Calculated properties

crystal; symmetry; case; method; remark; result
hexagonal WTi3Se8; P-6m2; -; r²SCAN+D3(BJ); -; "density 6.104 g/cm³; mean distance to the nearest neighbour 2.554 Å; lattice constant a 3.428 Å; lattice constant c 25.64 Å; mean distance from the Ti site to its 6 nearest neighbours 2.553 Å"
tetragonal MnFeHfGa2; I-4m2; -; PBEsol; -; "density 9.676 g/cm³; mean distance to the nearest neighbour 2.484 Å; lattice constant a 3.664 Å; lattice constant c 10.96 Å; mean distance from the Ga site to its 5 nearest neighbours 2.396 Å"
cubic MoFe4Au; F-43m; (001) plane strained biaxially by +2%; PBEsol; doubtful; "density 11.43 g/cm³; mean distance to the nearest neighbour 2.472 Å; shortest distance from Au to its first shell of neighbours 2.733 Å; longest distance from Au to its first shell of neighbours 2.900 Å; strain normal to the (001) plane -1.786 %"
trigonal TaNb6WC4; P3m1; -; r2SCAN; -; "density 9.691 g/cm³; mean distance to the nearest neighbour 2.182 Å; lattice constant a 3.122 Å; lattice constant c 19.70 Å; mean distance from the W site to its 3 nearest neighbours 2.135 Å"
orthorhombic Mg2Ni2Al; Immm; -; r2SCAN; -; "density 4.253 g/cm³; mean distance to the nearest neighbour 2.486 Å; lattice constant a 3.826 Å; lattice constant b 5.109 Å; lattice constant c 7.709 Å; mean distance from the Mg site to its 15 nearest neighbours 2.965 Å"
monoclinic HfTiW2C3; Cm; -; r2SCAN; -; "density 12.48 g/cm³; mean distance to the nearest neighbour 2.118 Å; lattice constant a 10.37 Å; lattice constant b 3.114 Å; lattice constant c 5.333 Å; β of the conventional cell 103.0 °"
rhombohedral YIn3AlN5; R3m; -; r2SCAN; -; "density 5.843 g/cm³; mean distance to the nearest neighbour 2.092 Å; lattice constant a 3.481 Å; lattice constant c 43.08 Å; mean distance from the Y site to its 4 nearest neighbours 2.211 Å"
Mo2TiN; P63/mmc; -; PBEsol; -; "density 7.882 g/cm³; mean distance to the nearest neighbour 2.280 Å; lattice constant a 2.991 Å; mean distance from the Ti site to its 12 nearest neighbours 2.926 Å"
rhombohedral Ga2Al3NSb4; R3m; -; r2SCAN; -; "density 4.743 g/cm³; mean distance to the nearest neighbour 2.432 Å; lattice constant a 4.152 Å; lattice constant c 50.76 Å; mean distance from the Sb site to its 4 nearest neighbours 2.615 Å"
cubic Zr3TiSe8; P-43m; -; HSE06; -; "density 5.708 g/cm³; mean distance to the nearest neighbour 2.600 Å; lattice constant a 6.521 Å; mean distance from the Se site to its first shell of neighbours 2.639 Å"
SrCaRh2In8; Pmm2; -; r2SCAN; -; "density 7.334 g/cm³; mean distance to the nearest neighbour 2.814 Å; lattice constant a 4.318 Å; lattice constant b 8.679 Å; lattice constant c 7.564 Å; mean distance from the Rh site to its 9 nearest neighbours 2.827 Å"
trigonal AgCu4In3; P3m1; -; PBEsol; -; "density 8.751 g/cm³; mean distance to the nearest neighbour 2.642 Å; lattice constant a 3.004 Å; mean distance from the Ag site to its 6 nearest neighbours 2.662 Å"
tetragonal Mn2FeSi; P4/mmm; -; PBEsol; -; "density 7.257 g/cm³; mean distance to the nearest neighbour 2.492 Å; lattice constant a 3.573 Å; lattice constant c 3.474 Å; mean distance from the Si site to its 12 nearest neighbours 2.503 Å"
B5NPSb3; Cm; -; r2SCAN; -; "density 5.442 g/cm³; mean distance to the nearest neighbour 1.937 Å; lattice constant a 17.94 Å; lattice constant b 3.461 Å; lattice constant c 4.728 Å; β of the conventional cell 105.2 °"
orthorhombic ZnPb3Se2Te2; Cmmm; -; r2SCAN; -; "density 7.702 g/cm³; mean distance to the nearest neighbour 2.968 Å; lattice constant a 8.728 Å; lattice constant b 12.82 Å; lattice constant c 4.239 Å; mean distance from the Zn site to its 6 nearest neighbours 2.984 Å"
trigonal Ti2CrRuN4; P3m1; -; r2SCAN; -; "density 6.768 g/cm³; mean distance to the nearest neighbour 2.069 Å; lattice constant a 2.854 Å; lattice constant c 10.60 Å; mean distance from the Ti site to its 6 nearest neighbours 2.113 Å"
BaPbCl; R-3m; -; r²SCAN+D3(BJ); -; "density 6.039 g/cm³; mean distance to the nearest neighbour 3.102 Å; lattice constant a 4.949 Å; lattice constant c 29.55 Å; mean distance from the Cl site to its 3 nearest neighbours 3.095 Å"
trigonal PtAuAs2; P-3m1; -; r2SCAN; -; "density 11.69 g/cm³; mean distance to the nearest neighbour 2.630 Å; lattice constant a 4.002 Å; lattice constant c 5.550 Å; mean distance from the As site to its 6 nearest neighbours 2.703 Å"
monoclinic WPd6Au2; C2/m; -; PBEsol; -; "density 14.90 g/cm³; mean distance to the nearest neighbour 2.707 Å; lattice constant a 8.766 Å; lattice constant b 3.949 Å; lattice constant c 8.256 Å; β of the conventional cell 108.5 °"
hexagonal LuCo3CuC; P6/mmm; -; r2SCAN; -; "density 10.13 g/cm³; mean distance to the nearest neighbour 2.166 Å; lattice constant a 4.945 Å; lattice constant c 6.615 Å; mean distance from the Lu site to its first shell of neighbours 2.964 Å"
Hf4NbS8Te2; P3m1; -; rVV10; -; "density 6.153 g/cm³; mean distance to the nearest neighbour 2.601 Å; lattice constant a 3.672 Å; lattice constant c 30.47 Å; mean distance from the Nb site to its 3 nearest neighbours 2.521 Å"
rhombohedral AlGa6As7; R3m; -; HSE06; -; "density 5.032 g/cm³; mean distance to the nearest neighbour 2.457 Å; lattice constant a 4.014 Å; lattice constant c 68.80 Å; mean distance from the Al site to its 4 nearest neighbours 2.456 Å"
cubic ScBi; P2_13; -; PBEsol; -; "density 8.541 g/cm³; mean distance to the nearest neighbour 3.027 Å; lattice constant a 5.823 Å; mean distance from the Sc site to its 13 nearest neighbours 3.332 Å"
cubic Ca2ScTaO6; Fm-3m; -; HSE06; -; "density 5.193 g/cm³; mean distance to the nearest neighbour 2.143 Å; lattice constant a 8.011 Å; mean distance from the Ta site to its 6 nearest neighbours 1.960 Å"
monoclinic Ta5Al; C2/m; -; r2SCAN; -; "density 14.52 g/cm³; mean distance to the nearest neighbour 2.842 Å; lattice constant a 10.35 Å; lattice constant b 3.480 Å; lattice constant c 6.188 Å; β of the conventional cell 107.1 °"
monoclinic Al3P2As; C2/c; -; r2SCAN; -; "density 3.606 g/cm³; mean distance to the nearest neighbour 2.511 Å; lattice constant a 6.292 Å; lattice constant b 10.85 Å; lattice constant c 6.241 Å; β of the conventional cell 109.7 °"
tetragonal PtNi4; I4/mmm; -; PBEsol; -; "density 12.46 g/cm³; mean distance to the nearest neighbour 2.466 Å; lattice constant a 2.591 Å; lattice constant c 17.05 Å; mean distance from the Pt site to its 12 nearest neighbours 2.602 Å"
monoclinic Rb2SrSn2Te4; C2/m; -; HSE06; -; "density 4.710 g/cm³; mean distance to the nearest neighbour 3.116 Å; lattice constant a 18.94 Å; lattice constant b 4.494 Å; lattice constant c 9.425 Å; β of the conventional cell 117.8 °"
cubic GeP2; Pa-3; -; r2SCAN; -; "density 4.228 g/cm³; mean distance to the nearest neighbour 2.252 Å; lattice constant a 5.957 Å; mean distance from the P site to its first shell of neighbours 2.118 Å"
NbSe; P4/nmm; -; r2SCAN; -; "density 7.074 g/cm³; mean distance to the nearest neighbour 2.680 Å; lattice constant a 3.463 Å; lattice constant c 6.728 Å; mean distance from the Se site to its 4 nearest neighbours 2.680 Å"
Ba2Ta3O8; C2/m; -; r2SCAN; -; "density 7.729 g/cm³; mean distance to the nearest neighbour 2.117 Å; lattice constant a 12.55 Å; lattice constant b 6.519 Å; lattice constant c 5.259 Å; β of the conventional cell 109.2 °"
monoclinic Fe2Al3Ga; C2; -; r2SCAN; -; "density 5.796 g/cm³; mean distance to the nearest neighbour 2.482 Å; lattice constant a 4.581 Å; lattice constant b 7.728 Å; lattice constant c 4.815 Å; β of the conventional cell 118.1 °"